Calculations on the solution-phase equilibrium [Cu(C<sub>3</sub>H<sub>3</sub>O<sub>4</sub>)(H<sub>2</sub>O)<sub>4</sub>]⁺ ⇄ [Cu(C<sub>3</sub>H<sub>2</sub>O<sub>4</sub>)(H<sub>2</sub>O)<sub>3</sub>] + H⁺ + H<sub>2</sub>O (solvent: water) (ligand, in any protonation state: malonate) with LC-ωPBE-D3(BJ)/SMD//B3LYP-D4 with no outer waters and a literature proton hydration energy (remark: the same calculation in ωB97M-V/SMD missed its lab check; the method's mean absolute error on like measurements is 4.1 log units) yield a negative base-10 logarithm of the acid dissociation constant at 25 °C of -2.1.

Calculations on the aqueous equilibrium [Mn(H2O)6]²⁺ ⇌ [Mn(OH)(H2O)5]⁺ + H⁺ with LC-ωPBE-D3(BJ)/SMD//B3LYP-D4 with no outer waters and a literature proton hydration energy (remark: the same calculation in ωB97M-V/SMD missed its lab check; the method's mean absolute error on like measurements is 4.1 log units) yield a negative base-10 logarithm of the acid dissociation constant at 25 °C of 11.1.

Calculations on the aqueous equilibrium C2H8NO⁺ ⇌ C2H7NO + H⁺ (ligand, in any protonation state: ethanolamine) with ωB97M-V/SMD//B3LYP-D4 with no outer waters and a literature proton hydration energy (remark: this method missed its lab check; the method's mean absolute error on like measurements is 3.0 log units) yield a negative base-10 logarithm of the acid dissociation constant at 25 °C of 7.2 and a standard Gibbs energy of reaction (Δ<sub>r</sub>G°) at 25 °C of 41.1 kJ/mol.

With ωB97M-V/SMD//B3LYP-D4 with 12 explicit outer waters, we obtain for the acid dissociation [Cu(NH<sub>3</sub>)(H<sub>2</sub>O)<sub>4</sub>]²⁺ ⇌ [Cu(NH<sub>3</sub>)(OH)(H<sub>2</sub>O)<sub>3</sub>]⁺ + H⁺ in water (remark: this method missed its lab check; the method's mean absolute error on like measurements is 1.6 log units; a structure keeps a stray imaginary mode) a negative base-10 logarithm of the acid dissociation constant at 25 °C of 6.1 and a standard Gibbs energy of reaction (Δ<sub>r</sub>G°) at 25 °C of 34.7 kJ/mol.

Calculations on the dissociation equilibrium [Cu(NH<sub>3</sub>)<sub>3</sub>(H<sub>2</sub>O)<sub>2</sub>]²⁺ ⇄ H⁺ + [Cu(NH<sub>3</sub>)<sub>3</sub>(OH)]⁺ + H<sub>2</sub>O in aqueous medium with r2SCAN-D4/SMD//B3LYP-D4 with no outer waters and a literature proton hydration energy (remark: the same calculation in ωB97M-V/SMD missed its lab check; the method's mean absolute error on like measurements is 4.0 log units) yield a negative base-10 logarithm of the acid dissociation constant at 25 °C of 7.5.

Calculations on the acid dissociation [Co(C<sub>2</sub>H<sub>7</sub>NO)(H<sub>2</sub>O)<sub>4</sub>]²⁺ ⇌ [Co(C<sub>2</sub>H<sub>7</sub>NO)(OH)(H<sub>2</sub>O)<sub>3</sub>]⁺ + H⁺ in water (ligand, in any protonation state: ethanolamine) with r2SCAN-D4/SMD//B3LYP-D4 with no outer waters and a literature proton hydration energy (remark: the same calculation in ωB97M-V/SMD missed its lab check; the method's mean absolute error on like measurements is 4.0 log units) yield a negative base-10 logarithm of the acid dissociation constant at 25 °C of 8.8.

Calculations on [Ru(C<sub>3</sub>H<sub>4</sub>N<sub>2</sub>)(H<sub>2</sub>O)<sub>5</sub>]³⁺(aq) ⇌ [Ru(C<sub>3</sub>H<sub>4</sub>N<sub>2</sub>)(OH)(H<sub>2</sub>O)<sub>4</sub>]²⁺(aq) + H⁺(aq) (ligand, in any protonation state: imidazole) with PBE0-D3(BJ)/SMD//B3LYP-D4 with no outer waters and a literature proton hydration energy (remark: the same calculation in ωB97M-V/SMD missed its lab check; the method's mean absolute error on like measurements is 4.1 log units) yield a negative base-10 logarithm of the acid dissociation constant at 25 °C of -4.9.

With LC-ωPBE-D3(BJ)/SMD//B3LYP-D4 with no outer waters and a literature proton hydration energy, we obtain for the acid dissociation equilibrium C<sub>2</sub>H<sub>7</sub>NO ⇌ H⁺ + C<sub>2</sub>H<sub>6</sub>NO⁻ in aqueous solution (ligand, in any protonation state: ethanolamine) (remark: the same calculation in ωB97M-V/SMD missed its lab check; the method's mean absolute error on like measurements is 3.8 log units) a negative base-10 logarithm of the acid dissociation constant at 25 °C of 26.7.

With ωB97M-V/SMD//B3LYP-D4 with 12 explicit outer waters, we obtain for the aqueous equilibrium [Ir(NH3)(H2O)5]³⁺ ⇌ [Ir(NH3)(OH)(H2O)4]²⁺ + H⁺ (remark: this method missed its lab check; the method's mean absolute error on like measurements is 1.6 log units) a negative base-10 logarithm of the acid dissociation constant at 25 °C of 4.2 and a standard Gibbs energy of reaction (Δ<sub>r</sub>G°) at 25 °C of 24.1 kJ/mol.

Calculations on the acid dissociation [Ru(C<sub>3</sub>H<sub>4</sub>N<sub>2</sub>)(H<sub>2</sub>O)<sub>5</sub>]²⁺ ⇌ [Ru(C<sub>3</sub>H<sub>4</sub>N<sub>2</sub>)(OH)(H<sub>2</sub>O)<sub>4</sub>]⁺ + H⁺ in water (ligand, in any protonation state: pyrazole) with ωB97M-V/SMD//B3LYP-D4 with 12 explicit outer waters (remark: this method missed its lab check; the method's mean absolute error on like measurements is 1.6 log units) yield a negative base-10 logarithm of the acid dissociation constant at 25 °C of 8.5 and a standard Gibbs energy of reaction (Δ<sub>r</sub>G°) at 25 °C of 48.3 kJ/mol.

With ωB97M-V/SMD//B3LYP-D4 with no outer waters and a literature proton hydration energy, we obtain for the acid dissociation HSO<sub>4</sub>⁻ ⇌ SO<sub>4</sub>²⁻ + H⁺ in aqueous solution (ligand, in any protonation state: sulfate) (remark: this method missed its lab check; the method's mean absolute error on like measurements is 3.0 log units) a negative base-10 logarithm of the acid dissociation constant at 25 °C of 6.0 and a standard Gibbs energy of reaction (Δ<sub>r</sub>G°) at 25 °C of 34.2 kJ/mol.

With ωB97M-V/SMD//B3LYP-D4 with 12 explicit outer waters, we obtain for the aqueous equilibrium [CaF(H2O)7]⁺ ⇌ [CaF(OH)(H2O)5] + H2O + H⁺ (remark: this method missed its lab check; the method's mean absolute error on like measurements is 1.6 log units) a negative base-10 logarithm of the acid dissociation constant at 25 °C of 12.0 and a standard Gibbs energy of reaction (Δ<sub>r</sub>G°) at 25 °C of 68.8 kJ/mol.

With PBE0-D3(BJ)/SMD//B3LYP-D4 with 12 explicit outer waters, we obtain for the solution-phase equilibrium [Ce(OH)<sub>2</sub>(H<sub>2</sub>O)<sub>5</sub>]⁺ ⇄ [Ce(OH)<sub>3</sub>(H<sub>2</sub>O)<sub>3</sub>] + H⁺ + H<sub>2</sub>O (solvent: water) (remark: the same calculation in ωB97M-V/SMD missed its lab check; the method's mean absolute error on like measurements is 2.2 log units) a negative base-10 logarithm of the acid dissociation constant at 25 °C of 7.8.

Calculations on the aqueous equilibrium C3H7NO2S ⇌ C3H6NO2S⁻ + H⁺ (ligand, in any protonation state: L-cysteinate) with r2SCAN-D4/SMD//B3LYP-D4 with 12 explicit outer waters (remark: the method's mean absolute error on like measurements is 2.0 log units) yield a negative base-10 logarithm of the acid dissociation constant at 25 °C of 7.5.

With PBE0-D3(BJ)/SMD//B3LYP-D4 with 12 explicit outer waters, we obtain for the ionization equilibrium [MnF(H<sub>2</sub>O)<sub>5</sub>]⁺ ⇌ H⁺ + [MnF(OH)(H<sub>2</sub>O)<sub>4</sub>] in aqueous media (remark: the same calculation in ωB97M-V/SMD missed its lab check; the method's mean absolute error on like measurements is 2.2 log units) a negative base-10 logarithm of the acid dissociation constant at 25 °C of 8.2.

Calculations on the solution-phase equilibrium [Zn(OH)(H<sub>2</sub>O)<sub>5</sub>]⁺ ⇄ [Zn(OH)<sub>2</sub>(H<sub>2</sub>O)<sub>3</sub>] + H⁺ + H<sub>2</sub>O (solvent: water) with r2SCAN-D4/SMD//B3LYP-D4 with no outer waters and a literature proton hydration energy (remark: the same calculation in ωB97M-V/SMD missed its lab check; the method's mean absolute error on like measurements is 4.0 log units) yield a negative base-10 logarithm of the acid dissociation constant at 25 °C of 9.0.

With PBE0-D3(BJ)/SMD//B3LYP-D4 with no outer waters and a literature proton hydration energy, we obtain for the acid dissociation [AsCl(OH)<sub>2</sub>] ⇌ [AsOCl(OH)]⁻ + H⁺ in water (remark: the same calculation in ωB97M-V/SMD missed its lab check; the method's mean absolute error on like measurements is 4.1 log units) a negative base-10 logarithm of the acid dissociation constant at 25 °C of 9.8.

With PBE0-D3(BJ)/SMD//B3LYP-D4 with 12 explicit outer waters, we obtain for the aqueous equilibrium [Ta(C2O4)(OH)3(H2O)] ⇌ [Ta(C2O4)(OH)4]⁻ + H⁺ (ligand, in any protonation state: oxalate) (remark: the same calculation in ωB97M-V/SMD missed its lab check; the method's mean absolute error on like measurements is 2.2 log units) a negative base-10 logarithm of the acid dissociation constant at 25 °C of -0.5.

Calculations on the aqueous equilibrium [TeO(OH)5]⁻ ⇌ [TeO2(OH)4]²⁻ + H⁺ with r2SCAN-D4/SMD//B3LYP-D4 with 12 explicit outer waters (remark: the same calculation in ωB97M-V/SMD missed its lab check; the method's mean absolute error on like measurements is 2.6 log units) yield a negative base-10 logarithm of the acid dissociation constant at 25 °C of 9.6.

Calculations on the aqueous equilibrium [Pb(NH3)2(H2O)2]²⁺ + H2O ⇌ [Pb(NH3)2(OH)(H2O)2]⁺ + H⁺ with r2SCAN-D4/SMD//B3LYP-D4 with 12 explicit outer waters (remark: the same calculation in ωB97M-V/SMD missed its lab check; the method's mean absolute error on like measurements is 2.6 log units) yield a negative base-10 logarithm of the acid dissociation constant at 25 °C of 3.8.

With r2SCAN-D4/SMD//B3LYP-D4 with no outer waters and a literature proton hydration energy, we obtain for H⁺ dissociation from aqueous [Ni(C<sub>6</sub>H<sub>5</sub>O<sub>7</sub>)(H<sub>2</sub>O)<sub>3</sub>]⁻ to form [Ni(C<sub>6</sub>H<sub>5</sub>O<sub>7</sub>)(OH)(H<sub>2</sub>O)<sub>2</sub>]²⁻ (ligand, in any protonation state: citrate) (remark: the same calculation in ωB97M-V/SMD missed its lab check; the method's mean absolute error on like measurements is 4.0 log units) a negative base-10 logarithm of the acid dissociation constant at 25 °C of 14.9.

Calculations on the solution-phase equilibrium [Ce(OH)<sub>3</sub>(H<sub>2</sub>O)<sub>4</sub>]⁺ ⇄ [Ce(OH)<sub>4</sub>(H<sub>2</sub>O)<sub>2</sub>] + H⁺ + H<sub>2</sub>O (solvent: water) with r2SCAN-D4/SMD//B3LYP-D4 with no outer waters and a literature proton hydration energy (remark: the same calculation in ωB97M-V/SMD missed its lab check; the method's mean absolute error on like measurements is 4.0 log units) yield a negative base-10 logarithm of the acid dissociation constant at 25 °C of 6.5.

With ωB97M-V/C-PCM//B3LYP-D4 with no outer waters and a literature proton hydration energy, we obtain for the aqueous equilibrium [Ga(C3H4N2)(H2O)5]³⁺ ⇌ [Ga(C3H4N2)(OH)(H2O)4]²⁺ + H⁺ (ligand, in any protonation state: imidazole) (remark: the same calculation in ωB97M-V/SMD missed its lab check) a negative base-10 logarithm of the acid dissociation constant at 25 °C of -9.6.

Calculations on the acid dissociation NH<sub>3</sub>OH⁺ ⇌ NH<sub>2</sub>OH + H⁺ in water (ligand, in any protonation state: hydroxylamine) with r2SCAN-D4/SMD//B3LYP-D4 with 12 explicit outer waters (remark: the method's mean absolute error on like measurements is 2.0 log units) yield a negative base-10 logarithm of the acid dissociation constant at 25 °C of 5.1.